Calculations on ZrVS2Se2 (P-6m2, #187) (in the MoVS2Se2 lattice) with DFT (LDA) yield a density of states within about 0.2 eV of the Fermi level of 0.807 states/eV per atom, a spin polarisation near the Fermi level of -12.05 % and a largest spin moment on one atom of 0.400 μB.

Calculations on LaNiSnSi (Cmcm, #63) (under +5.4% shear between [100] and [010]) with DFT-PBEsol yield a density of states within about 0.2 eV of the Fermi level of 0.408 states/eV per atom, an energy relative to the unstrained cell of 6.346 meV/atom and a shear stress of 2.054 GPa.

Calculations on A15 V3Ge (Pm-3n) (+1.5% uniaxial strain along [110]) with DFT-PBEsol yield a density of states within about 0.2 eV of the Fermi level of 1.503 states/eV per atom, an energy relative to the unstrained cell of 0.495 meV/atom and a uniaxial stress, positive in tension of 2.072 GPa.

With DFT (LDA), we obtain for VCu2 (Immm, #71) a density of states within about 0.2 eV of the Fermi level of 0.700 states/eV per atom and a mean Fermi velocity of 2.700 10⁵ m/s.

Calculations on TiMo5 (Cmmm, #65) with WC yield a density of states within about 0.2 eV of the Fermi level of 0.478 states/eV per atom.

With DFT (r2SCAN), we obtain for ZrTi5AlP2 (Amm2, #38) a density of states within about 0.2 eV of the Fermi level of 0.426 states/eV per atom.

Calculations on AlB2-type PuB2 (P6/mmm, #191) with DFT (r2SCAN) (remark: not the ground state) yield a density of states within about 0.2 eV of the Fermi level of 0.996 states/eV per atom, a mean Fermi velocity of 2.428 10⁵ m/s, a spin polarisation near the Fermi level of 54.25 % and a largest spin moment on one atom of 4.153 μB.

Calculations on CuZn7 (Fm-3m) with DFT (r2SCAN) yield a density of states within about 0.2 eV of the Fermi level of 0.293 states/eV per atom.

Calculations on YTiZr6 (P-6m2, #187) with DFT-PBEsol yield a density of states within about 0.2 eV of the Fermi level of 0.793 states/eV per atom.

With MS-PBEl, we obtain for ZrPdHg2 (P4/mmm, #123) a density of states within about 0.2 eV of the Fermi level of 0.882 states/eV per atom.

Calculations on Mo2CrPtN (P4/mmm) with DFT-PBEsol yield a density of states within about 0.2 eV of the Fermi level of 0.957 states/eV per atom, a spin polarisation near the Fermi level of -2.54 %, a largest spin moment on one atom of 0.723 μB, a magnetocrystalline anisotropy (positive for an easy axis) of -0.042 meV/atom, a magnetocrystalline anisotropy per volume (positive for an easy axis) of -0.535 MJ/m³ and an orbital moment of the most magnetic element of 0.012 μB.

With rev-vdW-DF2, we obtain for Ta4MoIr3 (I4/mmm, #139) a density of states within about 0.2 eV of the Fermi level of 0.911 states/eV per atom.

With hybrid DFT (HSE06), we obtain for W2B (I4/mcm, #140) (under +5.4% shear between [001] and [100]) a density of states within about 0.2 eV of the Fermi level of 0.406 states/eV per atom, an energy relative to the unstrained cell of 18.15 meV/atom and a shear stress of 9.311 GPa.

Calculations on Cu2Au2In3Sn (Pmm2) with DFT-PBEsol yield a density of states within about 0.2 eV of the Fermi level of 0.312 states/eV per atom.

Calculations on VAu3 (Pm-3m, #221) with r²SCAN+SOC yield a density of states within about 0.2 eV of the Fermi level of 0.770 states/eV per atom, a largest spin moment on one atom of 2.667 μB and a largest orbital moment on one atom, in size of 0.043 μB.

With rVV10, we obtain for ScPtCuAl (F-43m) a density of states within about 0.2 eV of the Fermi level of 0.488 states/eV per atom and a mean Fermi velocity of 5.466 10⁵ m/s.

Calculations on HfZr4In (Cmmm, #65) with HSE12s+SOC yield a density of states within about 0.2 eV of the Fermi level of 0.981 states/eV per atom.

With DFT (LDA), we obtain for RuIrCo (P3m1, #156) (pressure: 12 GPa) a density of states within about 0.2 eV of the Fermi level of 1.042 states/eV per atom, a spin polarisation near the Fermi level of 4.73 % and a largest spin moment on one atom of 1.315 μB.

With rSCAN, we obtain for A15 Nb3Au a density of states within about 0.2 eV of the Fermi level of 1.436 states/eV per atom.

With PBEsol+SOC, we obtain for Sc2Ir3Pb2 (R3m, #160) a density of states within about 0.2 eV of the Fermi level of 0.389 states/eV per atom.

Calculations on L12-ordered Fe3Pt with BEEF-vdW yield a density of states within about 0.2 eV of the Fermi level of 1.069 states/eV per atom, a mean Fermi velocity of 2.888 10⁵ m/s, a spin polarisation near the Fermi level of -73.61 %, an elastic constant C11 of 174.4 GPa, an elastic constant C12 of 178.1 GPa and an elastic constant C13 of 161.9 GPa.

With DFT (LDA), we obtain for Ag4InSn2Sb (I4/mmm, #139) a density of states within about 0.2 eV of the Fermi level of 0.448 states/eV per atom.

With DFT (r2SCAN), we obtain for TaPd6Zn (P4/mmm) (at 12 GPa) (remark: doubtful) a density of states within about 0.2 eV of the Fermi level of 0.350 states/eV per atom.

With DFT-PBEsol, we obtain for W2Ru7Co (P3m1) (+2.25% shear strain between [1-100] and [0001]) a density of states within about 0.2 eV of the Fermi level of 0.896 states/eV per atom, a spin polarisation near the Fermi level of -2.66 %, a largest spin moment on one atom of 0.494 μB, an energy relative to the unstrained cell of 3.311 meV/atom and a shear stress of 3.466 GPa.

With DFT (LDA), we obtain for MnGeO3 (R32, #155) (remark: not the ground state) a density of states within about 0.2 eV of the Fermi level of 0.124 states/eV per atom, a spin polarisation near the Fermi level of 91.81 % and a largest spin moment on one atom of 4.726 μB. As measured, MnGeO3 (orthopyroxene (enstatite type), Pbca) has an ordered moment of 4.37 μB (for Mn, 1.1 K, first Mn sublattice, neutron diffraction).

Calculations on delafossite PdCoO2 with DFT-PBEsol yield a density of states within about 0.2 eV of the Fermi level of 0.196 states/eV per atom and a mean Fermi velocity of 4.364 10⁵ m/s.

With DFT (r2SCAN), we obtain for La6In2AlGe (F222, #22) a density of states within about 0.2 eV of the Fermi level of 0.701 states/eV per atom.

Calculations on D019 Ni3In with PBEsol+SOC yield a density of states within about 0.2 eV of the Fermi level of 1.167 states/eV per atom, a largest spin moment on one atom of 0.167 μB and a largest orbital moment on one atom, in size of 0.013 μB.

Calculations on NaRhF6 (R-3, #148) (+1% equibiaxial strain in (0001)) with WC yield a density of states within about 0.2 eV of the Fermi level of 0.857 states/eV per atom, a spin polarisation near the Fermi level of -99.98 % and a largest spin moment on one atom of 1.114 μB.

Calculations on La4Ag2InGa (R-3m, #166) with hybrid DFT (HSE06) yield a density of states within about 0.2 eV of the Fermi level of 0.632 states/eV per atom.

Calculations on Hf3S4Te2 (C2/m) with optB88-vdW yield a density of states within about 0.2 eV of the Fermi level of 0.130 states/eV per atom.

With rSCAN, we obtain for TaRhCoHg (I-4m2, #119) a density of states within about 0.2 eV of the Fermi level of 0.441 states/eV per atom and a mean Fermi velocity of 4.912 10⁵ m/s.